Calculated properties

Q: What does PBEsol give for U<sub>2</sub>BiN<sub>2</sub>(101) in I4/mmm (t<sub>film</sub> = 7.4 Å)?
A: The mean distance to the nearest neighbour is 2.343 Å, the distance between the film's outermost nuclei is 5.745 Å and the shortest distance between two atoms is 2.094 Å.

Task: estimate the PBEsol result for a (001) film of IrRh2 (about 11 Å thick, with Cu for the outermost Ir).
Answer: mean distance to the nearest neighbour 2.627 Å, height between the outermost atoms 9.247 Å and distance from a replaced site to the nearest atom of the rest of the film 2.604 Å